## Pb2GeSi9 in P3m1
rev-vdW-DF2 results
density of states within about 0.4 eV of the Fermi energy: 0.207 states/eV per atom

## Al2 Co6 Hf3 In1 in Immm
PBEsol+SOC results
density of states within about 0.4 eV of the Fermi energy: 0.582 states/eV per atom
maximum spin magnetic moment on a single atom: 0.586 μB
largest orbital moment magnitude on any atom: 0.030 μB

## Rh1 Ti1 in Cmcm, on the lattice of VRh
HSEsol results
density of states within about 0.4 eV of the Fermi energy: 0.564 states/eV per atom

## S1 Se3 Ta4 Ti4 in I4mm
HSEsol results
density of states within about 0.4 eV of the Fermi energy: 0.398 states/eV per atom

## FeRuSi2 in P4/mmm
HSE06 results
density of states within about 0.4 eV of the Fermi energy: 0.088 states/eV per atom

## TiMo2SiC2 in P63/mmc
r²SCAN results
density of states within about 0.4 eV of the Fermi energy: 0.523 states/eV per atom

## Ag4 Bi3 Cu4 Sb1 in P-43m
r²SCAN results
density of states within about 0.4 eV of the Fermi energy: 0.357 states/eV per atom
maximum zone-centre vibrational frequency of the computational cell: 167.8 cm-1
ΔH_mix relative to AgCuSb (F-43m) and AgCuBi (F-43m): -0.122 meV/atom

## Al5 Bi2 In3 P6 in R3m
HSE06 results
density of states within about 0.4 eV of the Fermi energy: 0.107 states/eV per atom